DFT results

Cs3Li3Fe3AsS5 (P-1), close pair | DFT (r2SCAN) | shortest As–As distance: 3.733 Å
Sr3V2AsO7 (Cm), middle pair | DFT (r2SCAN) | shortest As–As distance: 3.742 Å
MoW2HfSi7As (No. 65), two widely spaced dopants | DFT (r2SCAN) | shortest As–As distance: 4.198 Å
In15Ga9Te12As2Se10 (Cm), far pair | r2SCAN+D3(BJ) | shortest As–As distance: 8.553 Å